Compound, Symmetry, Theory, Remark, Result
NaCu2PSe2S2, No. 42, GGA-PBEsol, -, transverse elastic wave velocity in the polycrystal 1.988 km s⁻¹; elastic Debye temperature θ_D 245.9 K
ordered Mg0.5Zn0.5Ga2O4, No. 216, GGA-PBEsol, -, transverse elastic wave velocity in the polycrystal 3.750 km s⁻¹; elastic Debye temperature θ_D 571.5 K
PbGe3O8, No. 65, LDA, -, transverse elastic wave velocity in the polycrystal 3.704 km s⁻¹; elastic Debye temperature θ_D 567.4 K
ordered Cs0.25K0.25Na0.5C, No. 25, GGA-PBEsol, -, transverse elastic wave velocity in the polycrystal 1.677 km s⁻¹; elastic Debye temperature θ_D 202.5 K
ordered Sn0.2Si0.8, No. 12, r²SCAN, -, transverse elastic wave velocity in the polycrystal 4.085 km s⁻¹; elastic Debye temperature θ_D 475.6 K
Si2SeS3, C2, PET-OMAD-S (machine-learned potential), -, transverse elastic wave velocity in the polycrystal 2.567 km s⁻¹; elastic Debye temperature θ_D 298.2 K
HgGa2PbBr4, C2/m, GGA-PBEsol, -, transverse elastic wave velocity in the polycrystal 1.138 km s⁻¹; elastic Debye temperature θ_D 123.7 K
Ga2AlAsSe2S, Cm, PBE0-1/3, -, transverse elastic wave velocity in the polycrystal 2.558 km s⁻¹; elastic Debye temperature θ_D 292.4 K
K2ThSnSe2S2, No. 10, PET-MAD-S 1.6+D3(BJ) (machine-learned potential), -, transverse elastic wave velocity in the polycrystal 2.261 km s⁻¹; elastic Debye temperature θ_D 242.1 K
ordered AlP0.5As0.5, No. 11, LDA, -, transverse elastic wave velocity in the polycrystal 3.618 km s⁻¹; elastic Debye temperature θ_D 428.7 K; hole effective mass m_h* harmonically averaged over directions 0.206 m0
Ag2AlBTe2Se2, No. 5, PET-OMAD-S (machine-learned potential), -, transverse elastic wave velocity in the polycrystal 1.469 km s⁻¹; elastic Debye temperature θ_D 171.8 K
B11 TiAu, P4/nmm, GGA-PBEsol, -, transverse elastic wave velocity in the polycrystal 2.377 km s⁻¹; elastic Debye temperature θ_D 311.6 K
ordered InP0.5Sb0.5, No. 12, GGA-PBEsol, -, transverse elastic wave velocity in the polycrystal 1.816 km s⁻¹; elastic Debye temperature θ_D 211.3 K
ordered CsK0.5Rb0.5AuP, No. 6, SevenNet-l3i5 (machine-learned potential), -, transverse elastic wave velocity in the polycrystal 0.915 km s⁻¹; elastic Debye temperature θ_D 94.61 K
ordered CdS0.25Te0.375Se0.375, No. 1, SevenNet-l3i5 (machine-learned potential), -, transverse elastic wave velocity in the polycrystal 1.559 km s⁻¹; elastic Debye temperature θ_D 166.1 K
Y2Se3, No. 12, r²SCAN, -, transverse elastic wave velocity in the polycrystal 2.499 km s⁻¹; elastic Debye temperature θ_D 268.4 K
Cr3WCu4Al4, I4mm, MACE-MPA-0 (machine-learned potential), -, transverse elastic wave velocity in the polycrystal 3.167 km s⁻¹; elastic Debye temperature θ_D 447.3 K
RbKNaP, No. 216, GGA-PBEsol, doubtful, transverse elastic wave velocity in the polycrystal 1.319 km s⁻¹; elastic Debye temperature θ_D 146.8 K
CuAuIn2Te4, I-4, GGA-PBEsol, -, transverse elastic wave velocity in the polycrystal 1.649 km s⁻¹; elastic Debye temperature θ_D 175.4 K
ordered Cd0.75Zn0.25Se0.25Te0.75, No. 25, GGA-PBEsol, -, transverse elastic wave velocity in the polycrystal 1.683 km s⁻¹; elastic Debye temperature θ_D 179.2 K
ordered MgSiPSb0.5As0.5, No. 1, MACE-MPA-0+D3(BJ) (machine-learned potential), -, transverse elastic wave velocity in the polycrystal 2.654 km s⁻¹; elastic Debye temperature θ_D 312.8 K
MgZnCd5O7, No. 8, MACE-MPA-0 (machine-learned potential), -, transverse elastic wave velocity in the polycrystal 2.023 km s⁻¹; elastic Debye temperature θ_D 273.0 K
MgCd2Zn3Te6, Pmm2, GGA-PBEsol, -, transverse elastic wave velocity in the polycrystal 1.784 km s⁻¹; elastic Debye temperature θ_D 190.0 K
Ti4CuAgAl6, C2/m, EAM (force field), doubtful: it relaxed to a cell whose proportions differ from the given one's by over 8%, transverse elastic wave velocity in the polycrystal 2.450 km s⁻¹; elastic Debye temperature θ_D 319.0 K
MoNi3, P63/mmc, GGA-PBEsol, -, transverse elastic wave velocity in the polycrystal 3.224 km s⁻¹; elastic Debye temperature θ_D 476.8 K
K2NaSc3Se6, No. 8, MACE-MPA-0+D3(BJ) (machine-learned potential), -, transverse elastic wave velocity in the polycrystal 2.566 km s⁻¹; elastic Debye temperature θ_D 291.2 K
ordered Cd0.25Hg0.75Te0.25Se0.75, No. 8, Stillinger-Weber (force field), -, transverse elastic wave velocity in the polycrystal 1.609 km s⁻¹; elastic Debye temperature θ_D 173.9 K
InAl2AsSb2, No. 156, HSE, -, transverse elastic wave velocity in the polycrystal 2.585 km s⁻¹; elastic Debye temperature θ_D 278.7 K
MgMnNi2C, No. 123, GGA-PBEsol, not the ground state, transverse elastic wave velocity in the polycrystal 3.855 km s⁻¹; elastic Debye temperature θ_D 576.9 K
SnPbGeSi, I212121, PET-OMAD-S (machine-learned potential), -, transverse elastic wave velocity in the polycrystal 1.869 km s⁻¹; elastic Debye temperature θ_D 203.2 K
ZrScRu2Co4C2, No. 139, MACE-MPA-0 (machine-learned potential), -, transverse elastic wave velocity in the polycrystal 3.217 km s⁻¹; elastic Debye temperature θ_D 467.4 K
Fe4As3PTe4, P1, GGA-PBEsol, -, transverse elastic wave velocity in the polycrystal 3.595 km s⁻¹; elastic Debye temperature θ_D 458.5 K